DFT results

[HSE06] TaMoO4 [P-421m]: largest atomic moment = 1.62 μB, magnetisation = 0.00 T, lead of parallel spins over the best other order = -32 meV per magnetic atom
[r2SCAN] Cu3Au-type Ni3Pt: largest atomic moment = 0.90 μB, magnetisation = 0.70 T, size of the spin polarisation at Fermi level = 76 %, lead of parallel spins over the best other order = 82 meV per magnetic atom [expt.: saturation moment per atom 0.415 μB (Cu3Au type, 0 K, ordered state)]